Simulation summary

With r2SCAN, we obtain for Cm3TaO7 (C2221) a formation energy per atom of -3.48 eV/atom. With r²SCAN+rVV10, we obtain for Cs2PtSn3 (P-62m) a formation energy per atom of -0.35 eV/atom. With r2SCAN, we obtain for the (0001) surface plane of AgB6N6O6Ti12 (P-62m) (differently terminated) a surface energy σ of 0.39 J m-2. Experiment gives InLiSe2 (orthorhombic, Pna21) a density of 4.47 g/cm³. Calculations on InLiSe2 (R-3m) with r²SCAN+rVV10 yield a mass density of 5.44 g/cm³ and an E_coh of 3.41 eV/atom. With r2SCAN, we obtain for GeRu3 (P4/mmm) a magnetic moment per atom of 0.00 μB/atom. Calculations on InGeAsO6 (P321) with r²SCAN+rVV10 yield an electron effective mass m* of 0.25 m0. With HSE06+D3, we obtain for CdLi2SiTe4 (I-4) a formation energy per atom of -0.58 eV/atom. With r2SCAN, we obtain for AlGaGe2Mo2 (C2) an elastic shear modulus of 105 GPa and a Young's modulus of 263 GPa. Calculations on Ca4PtO6 (R-3c) with r2SCAN yield a mass density of 5.34 g/cm³, a formation energy ΔEcp relative to the most competing phases of 5 meV/atom and an E_coh of 5.40 eV/atom. Calculations on phosphorus on the sulfur site in Cu4S4Ti (I-42m) with r²SCAN, against HSE06's band edges yield an acceptor CTL w.r.t. VBM of 0.36 eV, a deepest defect transition level, from the nearer of the VBM and CBM of 0.36 eV, an acceptor-related emission peak energy of 1.98 eV and a defect capture barrier Eb (classical) of 17.34 eV. With r2SCAN, we obtain for La2O6U (Fddd) a magnetic moment per atom of 0.00 μB/atom. With r2SCAN, we obtain for copper at an interstitial site in gamma′-O5V2 (Pnma) an Eb of one added Cu atom of 0.47 eV, a partial atomic volume of a single added Cu atom of -1.5 Å^3 and a change in total magnetic moment of the cell on adding one Cu atom of 0.99 μB. Calculations on HfLi2Nb6O11 (P-3m1) with r²SCAN0 yield a calculated E_gap of 1.93 eV. Calculations on MgP4S8Se4Zn17 (P-42m) with r²SCAN+rVV10 yield a magnetic moment per atom of 0.00 μB/atom. Calculations on Co2FeMn (P4/mmm) with r2SCAN yield a largest atomic magnetic moment of 3.12 μB, a saturation magnetisation μ_0M_s of 2.30 T, a magnitude of the spin polarization at the Fermi level of 51 % and an E(lowest non-FM order) − E(FM) of 191 meV per magnetic atom. With r2SCAN, we obtain for Al17P17Si2 (R3m) a volume of 20.6 Å3/atom. With r2SCAN, we obtain for Ge6Mn6Nb (P6/mmm) a volume of 13.9 Å3/atom. Calculations on HfCo3B2 (P6/mmm) with r2SCAN yield a magnetic moment per atom of 0.00 μB/atom. Calculations on Hf2TaSb2 (I4/mmm) with r2SCAN yield a formation energy per atom of -0.43 eV/atom. Calculations on the (011) surface plane of AlFeLi2O4 (Pc) with r²SCAN+U (remark: may be polar) yield a surface energy σ of 1.51 J m-2. With HSE06, we obtain for CdAs2O6 (P-31m) a formation energy per atom of -1.30 eV/atom. With r²SCAN+rVV10, we obtain for Ti3B4Bi2 (Immm) a mass density of 7.79 g/cm³, a formation energy ΔEcp relative to the most competing phases of 148 meV/atom, an E_coh of 5.68 eV/atom and a DOS at the Fermi level of 0.37 per eV per atom. Calculations on CsCu7 (P-3m1) with r²SCAN+rVV10 yield a volume of 22.4 Å3/atom. With r2SCAN, we obtain for Hf2Mo7O28Y2 (C2/c) an elongation of the equilibrium crystal shape of 1.13, a fractional area of the dominant set of symmetry-equivalent faces on the Wulff polyhedron of 22 %, an average surface energy γ_avg of the Wulff particle of 0.61 J m-2, a formation energy of a 5 nm nanoparticle of -2.551 eV/atom and a Wadell sphericity of the Wulff polyhedron of 0.93. Calculations on the (100) surface plane of AlCuZn2 (Pmm2) with r2SCAN yield a surface energy σ of 0.85 J m-2. With r2SCAN, we obtain for the (11-20) surface plane of Al3Ir8Li3Sn5Ta8 (R3m) a surface energy σ of 2.32 J m-2. Calculations on Ag6BiO8 (Fm-3m) with r²SCAN+rVV10 yield a mass density of 6.53 g/cm³, a formation energy ΔEcp relative to the most competing phases of 56 meV/atom, an E_coh of 3.29 eV/atom and a DOS at the Fermi level of 0.57 per eV per atom. With r²SCAN+rVV10, against HSE06's band edges, we obtain for hydrogen at an interstitial site in DyLiTe2 (R-3m) (remark: 4f levels left out) a defect donor level below the conduction band edge of 0.88 eV, an acceptor CTL w.r.t. VBM of 0.65 eV and a deepest defect transition level, from the nearer of the VBM and CBM of 0.65 eV. Calculations on the (10-1) surface plane of B10BeC4 (C2) with r2SCAN yield a surface energy σ of 2.37 J m-2. Calculations on RuW17S36 (Amm2) with r²SCAN+rVV10 yield a calculated E_gap of 0.21 eV. With r2SCAN, we obtain for H9LaSr3 (Pm-3m) a high-frequency dielectric constant ε∞ (r2SCAN) of 4.20. Calculations on CdI2-type PdTe2 with r2SCAN yield a magnetic moment per atom of 0.00 μB/atom.